With PBEsol ΔSCF on r²SCAN+rVV10 geometries, we obtain for a surface Zn atom (bonded to 2 F and O, and to I of the adsorbate; 1.3 Å below the adsorbate-free surface's top heavy atom) beside reacted SiH2I2 (split into FH2ISi (with F from the slab, with no bond to the surface) and I (on Zn)) on fluorinated wurtzite-phase ZnO(10-10) carrying 11.9 F/nm² (coverage 0.75 per nm²) (remark: its lab check passed, but had no case like this; the surface is metastable, as it has a lower form; other products may be lower) a Zn 2p3/2 chemical shift referenced to the substrate's own Zn 2p3/2 line of 0.69 eV.